transition-state theory on ωB97M-V//r²SCAN+rVV10 gives the reaction O-H* + HfCp(NMe2)3 → O-Hf(C5H5)(NMe2)2* + HNMe2 (HfCp(NMe2)3 = (cyclopentadienyl)tris(dimethylamido)hafnium) at a full inhibitor layer of octylphosphonic acid (bound by OctPO3H2 + OH* → PC8H17O3* + H* + H2O; 5.0 per nm²) on amorphous HfO₂ film surface with an areal OH density of 6.7/nm² (surface cell area 1.19 nm², p = 10 Pa) (remark: not checked against measurements; a structure isn't fully relaxed; from a constrained structure, not a true saddle; one patch of a glass that a learned potential made; the final products' energy is unknown; the reference layer relaxed to a lower form; with estimated vibrations) a log10 of the net rate per site in s⁻¹, ignoring competing reactions (150 °C) of -205.7, a log10 of the net rate per site in s⁻¹, ignoring competing reactions (250 °C) of -167.7 and a log10 of the net rate per site in s⁻¹, ignoring competing reactions (350 °C) of -141.9.
transition-state theory on r²SCAN+rVV10 predicts that the reaction Si-H* + Ru(tmm)(CO)3 → Si-Ru(CO)3(tmm·H)* (Ru(tmm)(CO)3 = tricarbonyl(trimethylenemethane)ruthenium) at a full inhibitor layer of (dimethylamino)trimethylsilane (bound by SiMe3(NMe2) + H* → SiC3H9* + C2H7N; 3.4 per nm²), less one molecule per cell, on (2×1)-reconstructed Si(100) with each dimer capped by one OH and one H (OH groups all on the same side of the row) (surface cell area 1.18 nm², p = 10 Pa) (remark: not checked against measurements; the product can fall back, so it assumes a further step that takes 1 s; with estimated vibrations) has a log10 of the net rate per site in s⁻¹, ignoring competing reactions (150 °C) of -27.8, a log10 of the net rate per site in s⁻¹, ignoring competing reactions (250 °C) of -24.3 and a log10 of the net rate per site in s⁻¹, ignoring competing reactions (350 °C) of -22.7.
transition-state theory on r²SCAN+rVV10 predicts that the reaction Ru(tmm)(CO)3 → Ru(tmm)(CO)2* + CO* (Ru(tmm)(CO)3 = tricarbonyl(trimethylenemethane)ruthenium) at a full inhibitor layer of CF3C2H4SH (bound by CF3C2H4SH → C3H4SF3* + ½ H2; 5.6 per nm²), less one molecule per cell, on bare TiN(100) (1.78 nm² cell, gas at 10 Pa) (remark: not checked against measurements; a structure isn't fully relaxed; from a constrained structure, not a true saddle; its electronic state is in doubt; the final products' energy is unknown; with estimated vibrations) has a log10 of the net rate per site in s⁻¹, ignoring competing reactions (150 °C) of -30.5, a log10 of the net rate per site in s⁻¹, ignoring competing reactions (250 °C) of -25.2 and a log10 of the net rate per site in s⁻¹, ignoring competing reactions (350 °C) of -21.5.
transition-state theory on rev-vdW-DF2//r²SCAN+rVV10 gives the reaction Mo(C6H6)2 → C12H11Mo* + H* (by C-H scission) at a full inhibitor layer of aniline (bound by aniline → C6H6N* + ½ H2; 2.7 per nm²) on bare W(110) (1.48 nm² cell, gas at 10 Pa) (remark: not checked against measurements; a structure isn't fully relaxed; assumes that the H is carried off; the inhibitors move aside, over an unknown barrier; with estimated vibrations) a log10 of the net rate per site in s⁻¹, ignoring competing reactions (150 °C) of -5.7, a log10 of the net rate per site in s⁻¹, ignoring competing reactions (250 °C) of -4.7 and a log10 of the net rate per site in s⁻¹, ignoring competing reactions (350 °C) of -4.0.
transition-state theory on r²SCAN+rVV10 predicts that the reaction C2H5S* → C2H5* + S* at a full inhibitor layer of ethanethiol (bound by EtSH → C2H5S* + ½ H2; 6.3 per nm²) on bare Ru(0001) slab (1.57 nm² of surface per supercell) (remark: this method missed its lab check on layers' densities and losses; the loss may only thin the layer; the product can fall back, so it assumes a further step that takes 1 s; the products may lie far above their lowest places; with estimated vibrations) has a log10 of the net rate per site in s⁻¹, ignoring competing reactions (150 °C) of 0.6, a log10 of the net rate per site in s⁻¹, ignoring competing reactions (250 °C) of 0.4, a log10 of the net rate per site in s⁻¹, ignoring competing reactions (350 °C) of 0.3 and a log10 of the net rate per site in s⁻¹, ignoring competing reactions (450 °C) of 0.2.
transition-state theory on rev-vdW-DF2//r²SCAN+rVV10 gives the reaction Ru(tmm)(CO)3 → RuC7H6O3* (in which the surface's O-H bond parts; Ru(tmm)(CO)3 = tricarbonyl(trimethylenemethane)ruthenium) at a full inhibitor layer of (dimethylamino)trimethylsilane (bound by SiMe3(NMe2) + H* → SiC3H9* + C2H7N; 2.8 per nm²) on hydroxylated wurtzite ZnO(0001) (5.6 bridging OH/nm²) (surface cell area 1.44 nm², p = 10 Pa) (remark: not checked against measurements; the polar slab has an unscreened field; the product can fall back, so it assumes a further step that takes 1 s; with estimated vibrations) a log10 of the net rate per site in s⁻¹, ignoring competing reactions (150 °C) of -31.4, a log10 of the net rate per site in s⁻¹, ignoring competing reactions (250 °C) of -28.3 and a log10 of the net rate per site in s⁻¹, ignoring competing reactions (350 °C) of -26.2.
transition-state theory on rev-vdW-DF2//r²SCAN+rVV10 gives the reaction Cl* + Hf(MeCp)2Me(OMe) → Me* + Hf(MeCp)2Cl(OMe) (Hf(MeCp)2Me(OMe) = methoxo(methyl)bis(methylcyclopentadienyl)hafnium) on Cl-covered α-cristobalite SiO₂(101) (Cl coverage 4.9 nm⁻²) (surface cell area 1.63 nm², p = 10 Pa) (remark: this method missed its lab check on sticking probabilities; a higher saddle may lie on the way; with estimated vibrations) a log10 of the net rate per site in s⁻¹, ignoring competing reactions (150 °C) of -12.4, a log10 of the net rate per site in s⁻¹, ignoring competing reactions (250 °C) of -11.0, a log10 of the net rate per site in s⁻¹, ignoring competing reactions (350 °C) of -10.0 and a log10 of the net rate per site in s⁻¹, ignoring competing reactions (450 °C) of -9.3.
transition-state theory on rev-vdW-DF2//r²SCAN+rVV10 predicts that the reaction Ru(tmm)(CO)3 → Ru(tmm)(CO)2* + CO (Ru(tmm)(CO)3 = tricarbonyl(trimethylenemethane)ruthenium) at a full inhibitor layer of pinacolborane (bound by HBpin + H* → BC6H12O2* + H2; 1.7 per nm²), less one molecule per cell, on amorphous Si₃N₄, surface groups: 4.3 NH₂/nm² + 4.3 NH/nm² (surface cell area 1.16 nm², p = 10 Pa) (remark: not checked against measurements; an unconfirmed saddle; its edge-sharing tetrahedra may be unusually reactive; one patch of a glass that a learned potential made; the slab has a lower form; with estimated vibrations) has a log10 of the net rate per site in s⁻¹, ignoring competing reactions (150 °C) of -12.3, a log10 of the net rate per site in s⁻¹, ignoring competing reactions (250 °C) of -10.0 and a log10 of the net rate per site in s⁻¹, ignoring competing reactions (350 °C) of -8.4.
transition-state theory on optB88-vdW//r²SCAN+rVV10 predicts that the reaction Mo(NtBu)2(NMe2)* + H2 → MoH(NtBu)2* + HNMe2 on amorphous MoO3 with 4.1 OH per nm² (a model of molybdenum's native oxide), carrying the product of O-H* + Mo(NtBu)2(NMe2)2 → O-Mo(NtBu)2(NMe2)* + HNMe2 (surface cell area 1.46 nm², p = 10 Pa) (remark: not checked against measurements; from a constrained structure, not a true saddle; one patch of a glass that a learned potential made; with estimated vibrations) has a log10 of the net rate per site in s⁻¹, ignoring competing reactions (150 °C) of -8.1, a log10 of the net rate per site in s⁻¹, ignoring competing reactions (250 °C) of -5.8, a log10 of the net rate per site in s⁻¹, ignoring competing reactions (350 °C) of -4.2 and a log10 of the net rate per site in s⁻¹, ignoring competing reactions (450 °C) of -3.1.
transition-state theory on r²SCAN+rVV10 gives the reaction [C12H28NSi]* + HfCp(NMe2)3 → NMe2* + [C12H28NSi]Hf(C5H5)(NMe2)2* (HfCp(NMe2)3 = (cyclopentadienyl)tris(dimethylamido)hafnium) at a full inhibitor layer of (dimethylamino)dimethyl(octyl)silane (bound by SiMe2(nOct)(NMe2) → SiC12H28N* + ½ H2; 1.3 per nm²) on bare Cu(111) slab (surface cell area 1.48 nm², p = 10 Pa) (remark: not checked against measurements; the product can fall back, so it assumes a further step that takes 1 s; with estimated vibrations) a log10 of the net rate per site in s⁻¹, ignoring competing reactions (150 °C) of -23.3, a log10 of the net rate per site in s⁻¹, ignoring competing reactions (250 °C) of -21.2 and a log10 of the net rate per site in s⁻¹, ignoring competing reactions (350 °C) of -20.3.
transition-state theory on rev-vdW-DF2//r²SCAN+rVV10 gives the reaction CoCp(CO)2 → C7H4CoO2* + H* (by C-H scission; CoCp(CO)2 = dicarbonyl(cyclopentadienyl)cobalt) on bare Mo(110) slab (surface cell area 1.12 nm², p = 10 Pa) (remark: this method missed its lab check on sticking probabilities; a structure isn't fully relaxed; assumes that the H is carried off; the adsorbed molecule has a nearly broken bond; with estimated vibrations) a log10 of the net rate per site in s⁻¹, ignoring competing reactions (150 °C) of 4.2, a log10 of the net rate per site in s⁻¹, ignoring competing reactions (250 °C) of 4.2, a log10 of the net rate per site in s⁻¹, ignoring competing reactions (350 °C) of 4.2 and a log10 of the net rate per site in s⁻¹, ignoring competing reactions (450 °C) of 4.2.
transition-state theory on rev-vdW-DF2//r²SCAN+rVV10 gives the reaction O-H* + WF6 → O-WF5* + HF at a full inhibitor layer of (dimethylamino)trimethylsilane (bound by SiMe3(NMe2) + H* → SiC3H9* + C2H7N; 2.7 per nm²) on amorphous Al₂O₃ film surface with an areal OH density of 7.2/nm² (surface cell area 1.11 nm², p = 10 Pa) (remark: not checked against measurements; one patch of a glass that a learned potential made; the slab has a lower form; with estimated vibrations) a log10 of the net rate per site in s⁻¹, ignoring competing reactions (250 °C) of -13.6, a log10 of the net rate per site in s⁻¹, ignoring competing reactions (400 °C) of -10.7 and a log10 of the net rate per site in s⁻¹, ignoring competing reactions (550 °C) of -8.9.